Simulation summary

[hybrid DFT (HSE06)] WPCl, neutral P antisite on the Cl site (P_Cl) in a sheet, 36-atom host supercell (remark: doubtful): electron affinity = 6.27 eV
[DFT (r2SCAN)] monoclinic GaTe, neutral vacant Te site (Vac_Te) (site 3 of 3), 36-atom cell, Ga-rich growth conditions (remark: doubtful: it includes the strain energy of another functional's geometry): defect formation energy = 1.72 eV
[MS2] ZrSnS3Se [P3m1], neutral native S interstitial (S_i), 24-site supercell, all Δμ = 0 relative to the elemental phases (remark: doubtful: it includes the strain energy of another functional's geometry): defect formation energy = 1.17 eV
[PW91] InGaAlN3 [Imm2], neutral In vacancy, 30-atom cell: net spin magnetization integrated over the cell = 3 Bohr magnetons, highest spin moment of any atom = 0.428 Bohr magnetons
[DFT-PBEsol] Sc2NiAl3 [P-3m1]: polycrystalline transverse sound velocity = 3.040 km/s, Debye temperature from elastic wave velocities = 400.6 K
[mBJ] InAlPAs [Pm], neutral P vacancy (site 1 of 3), 24-atom cell (remark: doubtful): net spin magnetization integrated over the cell = 0.037 Bohr magnetons, highest spin moment of any atom = 0.003 Bohr magnetons
[RPBE] SiGe [Amm2], neutral Si antisite on the Ge site (Si_Ge) (next to 1 Ge and 3 Si), Ge-rich limit, 32-atom supercell under -1.2% (100) biaxial strain ({110} of the parent cubic lattice) (remark: doubtful: it includes the strain energy of another functional's geometry): defect formation energy = -0.20 eV
[Stillinger-Weber (force field)] Hg4ZnSe5 [R3m]: lowest zone-center optical phonon frequency (negative if imaginary) = 24.99 cm-1
[DFT-PBEsol] ScAlN2(110) surface [P4/mmm], film 12.9 angstroms in thickness: electron affinity = 2.53 eV
[DFT-PBE] Hf2TiVO8 [P2/m], neutral V-on-Hf antisite, 24-atom cell: average displacement of first-nearest-neighbor atoms away from the defect site = -0.093 Å, maximum atomic displacement in the host lattice = 0.200 Å
[PBE+D3(BJ)] AlCl3 [C2/m], 2D form, 1-layer: average nearest-neighbor distance ⟨dNN⟩ = 2.334 Å, z_max − z_min of the atomic positions = 2.677 Å, unit-cell parameter a = 5.935 Å
[SevenNet-0 (machine-learned potential)] In2AlSb3 [P3m1], neutral native Al interstitial (Al_i), 36-site supercell, all Δμ = 0 relative to the elemental phases: defect formation energy = 1.13 eV
[DFT-PBEsol] Si2N2O, (110) film, about 9 Å thick: unit-cell parameter a = 4.867 Å, b lattice parameter = 5.247 Å, average nearest-neighbor distance ⟨dNN⟩ = 1.656 Å, z_max − z_min of the atomic positions = 7.836 Å
[DFT-PBE] Sm [R-3m], (0001) surface, 6.1 Å film: specific surface energy = 0.57 J m⁻²
[DFT-PBE] Ag(100) surface [C2/m], film 10.3 angstroms in thickness: electronic density of states near the Fermi level (within about 0.2 eV) = 0.274 states/eV per atom
[DFT-PBEsol] ScZnInO4(11-20) surface [R3m], film 6.8 angstroms in thickness: electron affinity = 3.62 eV